First-principles data

Fe₇(AsO₄)₆ (space group P1̄, no. 2) by r2SCAN+U shifted to the HSE06 gap => long-wavelength refractive index 1.95, ε∞ 3.82, refractive index at 589 nm 2.01, long-wavelength Δn 0.039, birefringence at 589 nm 0.069, threshold energy for direct absorption of 1 per micrometer 2.57 eV
Tl2Ni3Se4 (space group Fmmm) by r²SCAN => VB1–VB2 splitting 0.33 eV
LaMgSn2 (space group I-42m) by r²SCAN => La 5d orbital occupancy per atom 2.3, mean energy of the filled lanthanum 5d states measured from the Fermi level -2.14 eV, La 4f orbital occupancy per atom 0.2, mean energy of the filled lanthanum 4f states measured from the Fermi level -1.31 eV, Sn 5s orbital occupancy per atom 1.5, mean energy of the filled tin 5s states measured from the Fermi level -7.17 eV
Ca₂Ir₂Ge (space group C2/c, no. 15) by r²SCAN => DOS at EF with SOC 0.17 per eV per atom
SrCaAgSb (space group F-43m) by r2SCAN+rVV10 => calculated direct band gap with SOC 0.22 eV
PbTiSiO₅ (space group C2/c, no. 15) by r²SCAN => shortest Si–O bond length 1.64 Å, shortest Ti–O bond length 1.88 Å, shortest Pb–O bond length 2.38 Å
Ag₂Au₄Zn₅ (space group P2/m, no. 10) by r²SCAN => interband ε2 at 3 eV 6.7, interband ε2 at 5 eV 4.6
Sc2Ni2In (space group Cmmm) by r²SCAN => mean Bader basin volume V_Bader of Sc 11.4 Å³, mean Bader basin volume V_Bader of Ni 17.8 Å³, mean Bader basin volume V_Bader of In 28.4 Å³